Calculations on Mg8TiSn7N16 (space group P1) with r²SCAN yield an atomic volume of 13.8 Å3/atom.

With an optimally tuned hybrid (PBE-based), we obtain for ordered In$_{0.5}$Al$_{0.5}$F$_2$ (space group Imma) an optimally tuned short-range exact-exchange fraction of 48.5 % and a spatial spread of the Wannier orbital on which the hybrid functional is tuned of 2.64 Å².

With r²SCAN, we obtain for Zn2Ge5N8 (space group Pmn21) a heat of formation of -0.18 eV/atom.

With r²SCAN+rVV10, we obtain for a (130)-oriented surface of AcLaO$_2$Te (space group Cmcm) a surface energy σ of 0.94 J/m^2.

Calculations on TiZnAg$_2$Se$_4$ (space group I$\bar{4}$2m) with HSE06 yield a calculated smallest direct gap of 1.88 eV.

Calculations on Mn$_2$NiZnO$_6$ (space group R3) (double counting: following, bands: r2scan, kelvin: 600, wavelength: 633) with r²SCAN+DMFT at 600 K with no U on the anions, paramagnetic, at long wavelengths yield a zero-frequency electronic refractive index n(0) within DMFT of 2.46.

With r²SCAN+D4, we obtain for Ge$_2$SiAs (space group R$\bar{3}$m) a bulk modulus B of 43 GPa.

Calculations on SnPb$_2$GeS$_4$ (space group R3m) with r²SCAN yield an atomic volume of 24.8 Å3/atom.